At the r2SCAN level, rutile GeO2 (P42/mnm) shows a hydrogenic donor ionization energy ED of 26.7 meV, an effective donor Bohr radius aD of 21.0 Å and a static permittivity εs in the screened Coulomb potential of a point charge of 12.8. At the r²SCAN+rVV10 level, Ag1 Al1 Se4 Zn2 (I4̄2m, #121) shows a hydrogenic donor ionization energy ED of 25.0 meV, an effective donor Bohr radius aD of 31.8 Å and a static permittivity εs in the screened Coulomb potential of a point charge of 9.0. According to r²SCAN+rVV10, ordered Sn₀.₅Ge₀.₅Se (Pmc2₁, #26) has a hydrogenic donor ionization energy ED of 5.6 meV, an effective donor Bohr radius aD of 46.2 Å and a static permittivity εs in the screened Coulomb potential of a point charge of 27.6. At the r2SCAN level, Li2 O4 Rb2 Si1 (P1̄, #2) shows a hydrogenic donor ionization energy ED of 166.81 meV, an effective donor Bohr radius aD of 6.0 Å and a static permittivity εs in the screened Coulomb potential of a point charge of 8.1. At the r2SCAN level, SrBiO3 (P21/c) shows a hydrogenic donor ionization energy ED of 7.3 meV, an effective donor Bohr radius aD of 32.1 Å and a static permittivity εs in the screened Coulomb potential of a point charge of 30.5. At the r²SCAN+rVV10 level, Ga2 Se2 Te1 (I4₁md, #109) shows a hydrogenic donor ionization energy ED of 70.3 meV, an effective donor Bohr radius aD of 11.6 Å and a static permittivity εs in the screened Coulomb potential of a point charge of 8.9. At the r2SCAN level, Ag2 Cd1 Ge1 S4 (Pna2₁, #33) shows a hydrogenic donor ionization energy ED of 29.5 meV, an effective donor Bohr radius aD of 26.5 Å and a static permittivity εs in the screened Coulomb potential of a point charge of 9.2. At the r2SCAN level, Hg1 Mg2 S4 Zn1 (I4̄2m, #121) shows a hydrogenic donor ionization energy ED of 41.7 meV, an effective donor Bohr radius aD of 18.8 Å and a static permittivity εs in the screened Coulomb potential of a point charge of 9.2. According to r2SCAN, Cd4 O1 S3 (Pmn2₁, #31) has a hydrogenic donor ionization energy ED of 22.0 meV, an effective donor Bohr radius aD of 33.4 Å and a static permittivity εs in the screened Coulomb potential of a point charge of 9.7. According to r2SCAN, Ga3 N4 Y1 (Cm, #8) has a hydrogenic donor ionization energy ED of 19.1 meV, an effective donor Bohr radius aD of 31.8 Å and a static permittivity εs in the screened Coulomb potential of a point charge of 11.9. At the r2SCAN level, Ba4Nb2O9 (P63/m) shows a hydrogenic donor ionization energy ED of 110.1 meV, an effective donor Bohr radius aD of 4.1 Å and a static permittivity εs in the screened Coulomb potential of a point charge of 17.6. According to r²SCAN+rVV10, K1 Na1 Se1 (Pnma, #62) has a hydrogenic donor ionization energy ED of 83.4 meV, an effective donor Bohr radius aD of 12.0 Å and a static permittivity εs in the screened Coulomb potential of a point charge of 7.5. At the r²SCAN+rVV10 level, Al2 S8 Zn5 (I4̄m2, #119) shows a hydrogenic donor ionization energy ED of 53.4 meV, an effective donor Bohr radius aD of 16.4 Å and a static permittivity εs in the screened Coulomb potential of a point charge of 8.2. At the r2SCAN level, Y2ScN3 (P-3m1) shows a hydrogenic donor ionization energy ED of 0.9 meV, an effective donor Bohr radius aD of 109.8 Å and a static permittivity εs in the screened Coulomb potential of a point charge of 69.4. According to r²SCAN+rVV10, As1 K1 Mg1 (P4/nmm, #129) has a hydrogenic donor ionization energy ED of 25.6 meV, an effective donor Bohr radius aD of 27.5 Å and a static permittivity εs in the screened Coulomb potential of a point charge of 10.2. At the r2SCAN level, Ag2 Li1 P1 S4 (I4̄2m, #121) shows a hydrogenic donor ionization energy ED of 69.0 meV, an effective donor Bohr radius aD of 12.4 Å and a static permittivity εs in the screened Coulomb potential of a point charge of 8.5.